First-principles data

* B2PSb (space group R3m), +1.5% uniaxial strain along [0001]: DFT-PBEsol (remark: doubtful: the gap is so narrow that the bands may be inverted) reciprocal of the direction-averaged inverse hole effective mass 0.257 m0
* CdCl2-type CdBr<sub>2</sub>, +4.5% uniaxial strain along [11-20]: r2SCAN+D3(BJ) (remark: doubtful) reciprocal of the direction-averaged inverse hole effective mass 1.290 m0
* Nowotny–Juza LiZnP, at 12 GPa: LDA (VWN) reciprocal of the direction-averaged inverse hole effective mass 0.223 m0
* GeSi3 (space group P3m1), -0.5% uniaxial strain along [0001]: DFT-PBE reciprocal of the direction-averaged inverse hole effective mass 0.207 m0
* CaMg2As2 (space group P-3m1), on the lattice of CaMg2Sb2: GLLB-SC reciprocal of the direction-averaged inverse hole effective mass 0.322 m0
* rhombohedral Al<sub>4</sub>C<sub>3</sub> (space group R-3m, #166), at 20 GPa: DFT-PBEsol reciprocal of the direction-averaged inverse hole effective mass 0.823 m0, isotropic shear modulus μ (Hill approximation) 129.3 GPa, E<sub>Hill</sub> 328.6 GPa, single-crystal elastic constant C11 432.1 GPa, single-crystal elastic constant C12 197.3 GPa
* spinel CdIn<sub>2</sub>S<sub>4</sub>: DFT (LDA) reciprocal of the direction-averaged inverse hole effective mass 0.931 m0 [experiment: hole mass = 0.3 m_e]
* half-Heusler TiNiSi, +2.4% uniaxial strain along [001]: DFT (LDA) reciprocal of the direction-averaged inverse hole effective mass 1.106 m0, energy relative to the unstrained structure 5.435 meV atom⁻¹
* ScInN2 (space group R-3m): DFT (LDA) reciprocal of the direction-averaged inverse hole effective mass 0.410 m0
* CuPt-ordered InAlP<sub>2</sub>: TPSS reciprocal of the direction-averaged inverse hole effective mass 0.264 m0
* cubic antiperovskite K<sub>3</sub>AuO: GLLB-SC (remark: doubtful) reciprocal of the direction-averaged inverse hole effective mass 2.555 m0
* AlB<sub>2</sub>N<sub>2</sub>P (space group I-4m2, #119), +2.4% biaxial strain in the (001) plane: DFT-r2SCAN reciprocal of the direction-averaged inverse hole effective mass 0.404 m0
* K<sub>3</sub>NaI<sub>4</sub> (space group Pm-3m, #221): DFT-PBEsol reciprocal of the direction-averaged inverse hole effective mass 0.907 m0, isotropic shear modulus μ (Hill approximation) 6.66 GPa, E<sub>Hill</sub> 17.16 GPa, highest phonon frequency at q = 0 for the cell used in the calculation 122.7 cm^-1, mixing energy relative to NaI and KI in the Fm-3m structure 19.57 meV atom⁻¹, Hill-averaged Poisson ratio 0.288
* LiNO3 (lithium nitrate) (space group #167): PBE+D3 (remark: doubtful) reciprocal of the direction-averaged inverse hole effective mass 3.668 m0
* fluorite CdF2 (space group Fm-3m): GLLB-SC reciprocal of the direction-averaged inverse hole effective mass 1.042 m0
* cubic perovskite BaSnO<sub>3</sub>, at 10 GPa: PW91 (remark: doubtful) reciprocal of the direction-averaged inverse hole effective mass 0.969 m0